Sr2Ca2SbBiO [I4mm, No. 107], P-on-Bi substitution, sublattice concentration 1/5; HSE06 hybrid DFT; computed largest energy gap near the Fermi level 1.412 eV; computed E_LUMO − E_HOMO 1.412 eV
HfZrSnS6 [R3, No. 146], nanosheet, 1 layer thick; HSE06+D3; computed band gap 1.62 eV